{"formula": "single N dopant replacing a host atom 4.6 Å under the W(100) surface", "case": "nitrogen relaxes away from the ideal site", "xc": "rev-vdW-DF2", "height of N relative to the top atomic plane of the clean surface [Å]": -3.12, "distance of N from the ideal lattice position [Å]": 1.53, "distance from the nitrogen atom to its nearest tungsten neighbor [Å]": 2.08, "Bader effective charge of N [e]": -1.42, "max. host atom displacement [Å]": 0.44}
{"formula": "N in place of one Rh atom in the top plane of the Rh(100) surface", "case": "N relaxes off the site", "xc": "rev-vdW-DF2", "height of N relative to the top atomic plane of the clean surface [Å]": 0.22, "distance of N from the ideal lattice position [Å]": 2.04, "distance from the nitrogen atom to its nearest rhodium neighbor [Å]": 1.92, "Bader effective charge of N [e]": -0.75, "max. host atom displacement [Å]": 0.16}